Calculated properties

Task: estimate the r2SCAN+rVV10 result for wurtzite AlN containing 8.33 at.% iron relative to total cations (zero stress, single Al₄₄Fe₄N₄₈ SQS, homogeneous polarization switching via the nonpolar h-BN-like phase) (remark: an electronic state is unsure).
Answer: volume per cation site (at the transition state) 19.83 Å³, c/a ratio (at the transition state) 1.305 and calculated band gap (at the transition state) 0.9 eV

Task: estimate the r2SCAN+rVV10 result for antipolar orthorhombic Pbca HfO₂ with cation fractions of 9.38% gallium and 9.38% phosphorus (stress-free, Hf₂₆Ga₃P₃O₆₄ SQS supercell, one configuration).
Answer: volume per cation site 32.76 Å³

Q: What does r2SCAN+rVV10 give for the polar Pca2₁ phase of ZrO₂ with 3.12 cat.% Sc and 3.12 cat.% V (zero stress, single Zr₃₀ScVO₆₄ SQS, homogeneous polarization switching via the tetragonal phase)?
A: The volume per cation site (at the transition state) is 33.94 Å³ and the calculated band gap (at the transition state) is 2.5 eV.

Q: What does r2SCAN+rVV10 give for Ca and Ge co-doped wurtzite GaN (12.5% and 12.5% of cation sites, respectively) (zero stress, single Ga₃₆Ca₆Ge₆N₄₈ SQS, homogeneous polarization switching via the nonpolar h-BN-like phase)?
A: The volume per cation site (at the transition state) is 23.14 Å³, the c/a ratio (at the transition state) is 1.363 and the calculated band gap (at the transition state) is 1.3 eV.

Task: estimate the r2SCAN+rVV10 result for the polar Pca2₁ phase of HfO₂ with 6.25 cat.% Mg and 6.25 cat.% W (zero stress, single Hf₂₈Mg₂W₂O₆₄ SQS cell, homogeneous polarization switching with polar and spacer layers interchanged).
Answer: volume per cation site (at the transition state) 34.70 Å³ and calculated band gap (at the transition state) 3.2 eV

Q: What does r2SCAN+rVV10 give for antipolar orthorhombic Pbca ZrO₂ with cation fractions of 3.12% zinc and 3.12% molybdenum (stress-free, Zr₃₀ZnMoO₆₄ SQS supercell, one configuration)?
A: The volume per cation site is 33.46 Å³.

Q: What does r2SCAN+rVV10 give for polar orthorhombic (Pca21) ZrO2 with Mg on 6.25% of the cation sites and Nb on 12.5% of the cation sites (stress-free, one quasi-random Zr26Nb4Mg2O64 cell, uniform polarization reversal with the polar and spacer layers swapping roles) (remark: the band's highest image may be no saddle; another path to the same state is lower)?
A: The volume per cation site (at the transition state) is 35.70 Å³ and the calculated band gap (at the transition state) is 3.8 eV.

Q: What does r2SCAN+rVV10 give for polar orthorhombic ZrO₂ (space group Pca2_1) with 6.25% of the cations replaced by La and 3.12% of the anions replaced by H (fully relaxed, one Zr₃₀La₂O₆₂H₂ SQS, uniform shift-across (SA) switching path through Pbcm, O passing through the cation planes)?
A: The volume per cation site (at the transition state) is 33.78 Å³ and the calculated band gap (at the transition state) is 4.5 eV.

Q: What does r2SCAN+rVV10 give for antipolar orthorhombic Pbca HfO₂ with cation fractions of 6.25% yttrium and 6.25% niobium (lattice-matched to the polar phase's (001) plane under 0% biaxial strain, own minimum-energy orientation, cation disorder from a single Hf₂₈Y₂Nb₂O₆₄ SQS)?
A: The volume per cation site is 33.00 Å³ and the mean in-plane stress (positive if tensile) is -0.6 GPa.

Task: estimate the r2SCAN+rVV10 result for Pbcn-phase HfO₂ with Ba and W substituting 3.12% and 3.12% of the cations, respectively (stress-free, Hf₃₀BaWO₆₄ SQS supercell, one configuration).
Answer: volume per cation site 36.65 Å³

Q: What does r2SCAN+rVV10 give for Ca and Ti co-doped wurtzite AlN (16.7% and 16.7% of cation sites, respectively) (film orientation (0001), +2% biaxial strain, single quasi-random Al₃₂Ca₈Ti₈N₄₈ supercell, lowest unconstrained path located for switching 48 formula units)?
A: The volume per cation site (at the transition state) is 23.82 Å³, the c/a ratio (at the transition state) is 1.510 and the calculated band gap (at the transition state) is 1.7 eV.

Q: What does r2SCAN+rVV10 give for the polar Pca2₁ phase of HfO₂ with 6.25 cat.% Sr and 12.5 cat.% Ta (fully relaxed, one Hf₂₆Ta₄Sr₂O₆₄ SQS, uniform shift-across (SA) switching path through Pbcm, O passing through the cation planes)?
A: The volume per cation site (at the transition state) is 32.94 Å³ and the calculated band gap (at the transition state) is 3.8 eV.

Task: estimate the r2SCAN+rVV10 result for rock salt ZnO with Li on 16.7% of the cation sites and Al on 16.7% of the cation sites (stress-free, one quasi-random Zn32Li8Al8O48 cell).
Answer: volume per cation site 18.26 Å³

Q: What does r2SCAN+rVV10 give for polar orthorhombic (Pca21) Hf₀.₅Zr₀.₅O₂ with Ca on 6.25% of the cation sites and compensating vacancies on 3.12% of the O sites (film orientation (111), -2% biaxial strain, single quasi-random Hf₁₅Zr₁₅Ca₂O₆₂ supercell, lowest unconstrained path located for switching 32 formula units)?
A: The volume per cation site (at the transition state) is 33.73 Å³ and the calculated band gap (at the transition state) is 4.3 eV.

Q: What does r2SCAN+rVV10 give for ZnO in the NaCl (B1) structure containing 4.17% lithium and 4.17% scandium on the metal sites (stress-free, Zn₄₄Li₂Sc₂O₄₈ SQS supercell, one configuration)?
A: The volume per cation site is 19.30 Å³.

Task: estimate the r2SCAN+rVV10 result for polar orthorhombic (Pca21) HfO₂ with Ca on 6.25% of the cation sites and compensating vacancies on 3.12% of the O sites ((001) layer under equibiaxial strain of -2%, one Hf₃₀Ca₂O₆₂ special quasi-random cell, domain-wall-free switching through Pbcm with oxygen displaced across the cation layers).
Answer: volume per cation site (at the transition state) 32.39 Å³ and calculated band gap (at the transition state) 3.6 eV

Task: estimate the r2SCAN+rVV10 result for the polar Pca2₁ phase of Hf₀.₅Zr₀.₅O₂ with 3.12 cat.% Sr and 6.25 cat.% Ta (zero pressure, single Zr₁₅Hf₁₄Ta₂SrO₆₄ SQS realization, lowest switching path found with all atoms free to move independently, 32 f.u.).
Answer: volume per cation site (at the transition state) 33.79 Å³ and calculated band gap (at the transition state) 4.4 eV

Q: What does r2SCAN+rVV10 give for the polar Pca2₁ phase of HfO₂ with 6.25 cat.% Al and 6.25 cat.% Nb (film orientation (001), 0% biaxial strain, single quasi-random Hf₂₈Al₂Nb₂O₆₄ supercell, lowest unconstrained path located for switching 32 formula units)?
A: The volume per cation site (at the transition state) is 32.89 Å³ and the calculated band gap (at the transition state) is 3.7 eV.

Task: estimate the r2SCAN+rVV10 result for Ca-doped polar orthorhombic (Pca2_1) ZrO₂ with Ca on 3.12% of cation sites, compensating vacancies on 1.56% and uncompensated vacancies on 3.12% of the O sites (zero stress, single Zr₃₁CaO₆₁ SQS cell, homogeneous polarization switching with polar and spacer layers interchanged) (remark: an electronic state is unsure).
Answer: volume per cation site (at the transition state) 34.00 Å³ and calculated band gap (at the transition state) 1.3 eV

Task: estimate the r2SCAN+rVV10 result for Mg and Zr co-doped wurtzite AlN (8.33% and 8.33% of cation sites, respectively) ((0001) epitaxial film, biaxial strain of -2%, alloy modelled by one Al₄₀Mg₄Zr₄N₄₈ SQS, spatially uniform P reversal passing through hexagonal BN-like layers).
Answer: volume per cation site (at the transition state) 19.37 Å³, c/a ratio (at the transition state) 1.486 and calculated band gap (at the transition state) 2.1 eV

Task: estimate the r2SCAN+rVV10 result for o-ZrO₂ (Pca2₁, polar) with 1.56% of O sites vacant and uncompensated ((001) film, -2% biaxial strain, Zr₃₂O₆₃ supercell, uniform switching with O crossing the cation planes via Pbcm).
Answer: volume per cation site (at the transition state) 32.50 Å³ and calculated band gap (at the transition state) 2.0 eV

Task: estimate the r2SCAN+rVV10 result for the polar Pca2₁ phase of HfO₂ with 6.25 cat.% Mg and 12.5 cat.% Nb (stress-free, Hf₂₆Nb₄Mg₂O₆₄ SQS supercell, one configuration).
Answer: volume per cation site 32.75 Å³ and mean polar displacement of the anions from their fluorite sites 0.278 Å

Q: What does r2SCAN+rVV10 give for Hf₀.₅Zr₀.₅O₂:Sn (Pca2₁, Sn on 6.25% of cation sites) ((111) layer under equibiaxial strain of +2%, one Hf₁₅Zr₁₅Sn₂O₆₄ special quasi-random cell, domain-wall-free switching through Pbcm with oxygen displaced across the cation layers)?
A: The volume per cation site (at the transition state) is 33.66 Å³ and the calculated band gap (at the transition state) is 4.2 eV.

Q: What does r2SCAN+rVV10 give for polar orthorhombic (Pca21) HfO₂ with Y on 6.25% of the cation sites and compensating vacancies on 1.56% of the O sites (film orientation (111), -2% biaxial strain, single quasi-random Hf₃₀Y₂O₆₃ supercell, lowest unconstrained path located for switching 32 formula units)?
A: The volume per cation site (at the transition state) is 33.03 Å³ and the calculated band gap (at the transition state) is 3.7 eV.

Q: What does r2SCAN+rVV10 give for w-ZnO with 2.08% Ge and 2.08% compensating vacancies on the cation sublattice (stress-free, Zn₄₆GeO₄₈ SQS supercell, one configuration)?
A: The volume per cation site is 23.42 Å³, the c/a ratio is 1.609 and the mean internal parameter u is 0.3801.

Q: What does r2SCAN+rVV10 give for antipolar orthorhombic Pbca ZrO₂ with cation fractions of 3.12% magnesium and 3.12% tungsten (stress-free, Zr₃₀MgWO₆₄ SQS supercell, one configuration)?
A: The volume per cation site is 33.46 Å³.

Task: estimate the r2SCAN+rVV10 result for charge-compensated Al/Si co-doped polar orthorhombic HfO₂ (Pca2_1) with Al on 12.5% and Si on 6.25% of cation sites and vacancies on 3.12% of O sites (zero stress, single Hf₂₆Al₄Si₂O₆₂ SQS cell, homogeneous polarization switching with polar and spacer layers interchanged) (remark: includes an atom's hop to another site).
Answer: volume per cation site (at the transition state) 34.30 Å³ and calculated band gap (at the transition state) 3.7 eV

Task: estimate the r2SCAN+rVV10 result for antipolar orthorhombic Pbca ZrO₂ with cation fractions of 6.25% aluminum and 6.25% tantalum (lattice-matched to the polar phase's (001) plane under -2% biaxial strain, own minimum-energy orientation, cation disorder from a single Zr₂₈Al₂Ta₂O₆₄ SQS).
Answer: volume per cation site 33.21 Å³ and mean in-plane stress (positive if tensile) 1.4 GPa

Q: What does r2SCAN+rVV10 give for polar orthorhombic (Pca21) HfO₂ with Sr on 6.25% of the cation sites and compensating vacancies on 3.12% of the O sites (uniform switching through the tetragonal structure, (001) film, ε_biax = -2%, one quasirandom Hf₃₀Sr₂O₆₂ cell) (remark: the tetragonal structure is distorted)?
A: The volume per cation site (at the transition state) is 32.78 Å³ and the calculated band gap (at the transition state) is 4.2 eV.

Task: estimate the r2SCAN+rVV10 result for europium-doped tetragonal HfO₂ (space group P42/nmc) with Eu on 18.8% of its cation sites and compensating vacancies on 4.69% of its O sites (stress-free, Hf₂₆Eu₆O₆₁ SQS supercell, one configuration) (remark: the tetragonal cell is distorted, and is tetragonal only on average; nearer to cubic than to tetragonal).
Answer: volume per cation site 34.01 Å³

Q: What does r2SCAN+rVV10 give for holmium-doped tetragonal ZrO₂ (space group P42/nmc) with Ho on 6.25% of its cation sites and compensating vacancies on 1.56% of its O sites (stress-free, Zr₃₀Ho₂O₆₃ SQS supercell, one configuration)?
A: The volume per cation site is 33.70 Å³.

Q: What does r2SCAN+rVV10 give for polar orthorhombic (Pca21) HfO₂ with La on 6.25% of the cation sites and compensating vacancies on 1.56% of the O sites (lattice-matched to the polar phase's (111) plane under 0% biaxial strain, own minimum-energy orientation, cation disorder from a single Hf₃₀La₂O₆₃ SQS)?
A: The volume per cation site is 33.81 Å³ and the mean in-plane stress (positive if tensile) is 0.2 GPa.